First-principles data

δ-Cr was studied in PBEsol+DMFT, where its highest long-lived on-site d-electron moment in the paramagnetic (PM) phase equals 0.149 μ_B, its largest instantaneous d-shell moment m_inst equals 1.978 μ_B and its quasiparticle mass enhancement equals 1.252. PtTi (P213) was studied in RPA@r2SCAN (remark: doubtful: it includes the strain energy of another functional's geometry), where its formation energy per atom equals -0.8 eV atom⁻¹.